Computed values

Crystal, Space group, Case, Method, Work function [eV]
Hg2Mg(112) slab, P4/nmm, -, r²SCAN, 3.96
Cs2Au3, Immm, (001) surface, r²SCAN+rVV10, 1.60